First-principles data

## B2 ScIr, neutral scandium on the iridium site (Sc_Ir), 32 atoms/cell
r²SCAN results
theoretical HOMO-LUMO energy gap ΔE_HL: 0.000 eV

## Ag2HgGeS3Te (space group Cm), Cl substituting for Te, 1 in 4
r²SCAN results
theoretical HOMO-LUMO energy gap ΔE_HL: 0.000 eV

## Ag1 Cu1 In2 Te4 (space group No. 121)
LDA results
theoretical HOMO-LUMO energy gap ΔE_HL: 0.000 eV

## ordered Mg0.25Zn0.75O (space group No. 6), nitrogen substitutional on oxygen (N_O) (site 4 of 4), 6.25% N doping
HSE06 results
theoretical HOMO-LUMO energy gap ΔE_HL: 1.526 eV
net spin magnetic moment per cell: 1 μ_B
max. atomic spin moment m_s: 0.514 μ_B

## Fe1 La2 O6 Sc1 (space group No. 2), neutral lanthanum vacancy (V_La), 30 atoms/cell
HSEsol results
remark: not the ground state
theoretical HOMO-LUMO energy gap ΔE_HL: 1.402 eV
net spin magnetic moment per cell: 12 μ_B
max. atomic spin moment m_s: 3.432 μ_B

## Ge1 S2 (space group No. 137), molybdenum substitutional on germanium (Mo_Ge), substitution level 1/8
PBEsol results
theoretical HOMO-LUMO energy gap ΔE_HL: 0.000 eV

## ordered MgSn0.5Si0.5N2 (space group No. 17), neutral tin vacancy (V_Sn), 32 atoms/cell
PBEsol results
theoretical HOMO-LUMO energy gap ΔE_HL: 0.064 eV

## ordered Cd0.25Hg0.5Zn0.25Te (space group No. 115)
LDA results
theoretical HOMO-LUMO energy gap ΔE_HL: 0.000 eV

## ordered In0.5Al0.5P0.5Sb0.5 (space group No. 26), neutral indium vacancy (V_In), 32 atoms/cell
HSE06 results
theoretical HOMO-LUMO energy gap ΔE_HL: 0.000 eV

## xilingolite (Pb3Bi2S6), tin substitutional on bismuth (Sn_Bi) (site 2 of 2), 25% Sn doping
PBEsol results
theoretical HOMO-LUMO energy gap ΔE_HL: 0.000 eV

## Mg1 O10 P2 V2 (space group No. 12), aluminum substitutional on vanadium (Al_V), substitution level 1/6
HSEsol results
theoretical HOMO-LUMO energy gap ΔE_HL: 2.231 eV
net spin magnetic moment per cell: 4 μ_B
max. atomic spin moment m_s: 0.786 μ_B

## zinc-blende BeTe, rhodium substitutional on beryllium (Rh_Be), substitution level 1/27
DD-r2SCANH results
theoretical HOMO-LUMO energy gap ΔE_HL: 1.256 eV
net spin magnetic moment per cell: 3 μ_B
max. atomic spin moment m_s: 1.459 μ_B

## Au1 Ga5 Te8 (space group No. 111), bismuth substitutional on tellurium (Bi_Te) (next to 1 Au and 2 Ga), 6.25% Bi doping
PBEsol results
theoretical HOMO-LUMO energy gap ΔE_HL: 0.000 eV

## As4 In6 P1 Sb1 (space group No. 156), magnesium substitutional on indium (Mg_In) (site 4 of 6), substitution level 1/18
HSE06 results
theoretical HOMO-LUMO energy gap ΔE_HL: 0.000 eV

## AgHg2InSe4 (space group I-42m)
r²SCAN results
theoretical HOMO-LUMO energy gap ΔE_HL: 0.000 eV

## wurtzite-derived Zn2PN3, cobalt substitutional on phosphorus (Co_P), substitution level 1/6
LDA results
theoretical HOMO-LUMO energy gap ΔE_HL: 0.215 eV

## ordered Si0.5Ge0.5 (space group No. 11), neutral silicon vacancy (V_Si) (next to 2 Ge and 2 Si), 48 atoms/cell
PBEsol results
theoretical HOMO-LUMO energy gap ΔE_HL: 0.000 eV

## CaPtP (space group Pmc21), neutral P vacancy (site 2 of 2), 24-atom cell
HSE06 results
theoretical HOMO-LUMO energy gap ΔE_HL: 0.000 eV

## F1 Sb1 Sr1 Zn1 (space group No. 129), neutral zinc on the antimony site (Zn_Sb), 32 atoms/cell
HSE06 results
theoretical HOMO-LUMO energy gap ΔE_HL: 0.000 eV

## Cu3 Nb2 O8 (space group No. 2), beryllium substitutional on copper (Be_Cu) (site 1 of 2), substitution level 1/6
HSE06 results
remark: not the ground state
theoretical HOMO-LUMO energy gap ΔE_HL: 2.845 eV
net spin magnetic moment per cell: 5 μ_B
max. atomic spin moment m_s: 0.756 μ_B

## ordered Sn0.625Ge0.375O (space group No. 25), antimony substitutional on tin (Sb_Sn) (site 4 of 5), substitution level 1/10
PBEsol results
theoretical HOMO-LUMO energy gap ΔE_HL: 0.000 eV

## Al2 Ge4 Sr3 (space group No. 12), mercury substitutional on aluminum (Hg_Al), substitution level 1/6
PBEsol results
theoretical HOMO-LUMO energy gap ΔE_HL: 0.000 eV

## Ag1 As1 Se4 Tl2 (space group No. 1), lead substitutional on silver (Pb_Ag), substitution level 1/4
HSE06 results
theoretical HOMO-LUMO energy gap ΔE_HL: 0.000 eV

## Au1 Ga1 Zr1 (space group No. 62), lead substitutional on gallium (Pb_Ga), substitution level 1/8
HSE06 results
theoretical HOMO-LUMO energy gap ΔE_HL: 0.000 eV